DFT results

| Formula | Space group | Case | Theory | Remark | Result |
|---|---|---|---|---|---|
| C | Fd-3m | Ge on C's site next to a vacancy of C, charge -1, spin 1/2, about C2h symmetry, nucleus: C with 3 C at 1.51 to 1.54 Å and 1 Ge at 2.00 Å, 2.74 Å from the atom with the most spin, mean of 2 alike | PBEsol on HSE06 geometries | not a gapped ground state in this method | isotropic ¹³C hyperfine coupling a 4.02 MHz; axial ¹³C hyperfine coupling b (A∥ = a + 2b) 2.31 MHz; net spin on the atom (in its Voronoi cell) 0.021 electrons |
| 4H-SiC | - | complex of a magnesium-for-silicon substitution and an oxygen-for-carbon substitution, 4H polytype, charge +1, spin 1/2, on the hexagonal site of C and the quasi-cubic site of Si, about C1 symmetry, nucleus: C with 3 Si at 1.85 to 1.86 Å and 1 Mg at 2.16 Å, with the most spin | HSE | - | isotropic ¹³C hyperfine coupling a 42.5 MHz; axial ¹³C hyperfine coupling b (A∥ = a + 2b) 48.7 MHz; net spin on the atom (in its Voronoi cell) 0.516 electrons; net s spin on the atom (in its PAW sphere) 0.015 electrons; net p spin on the atom (in its PAW sphere) 0.274 electrons |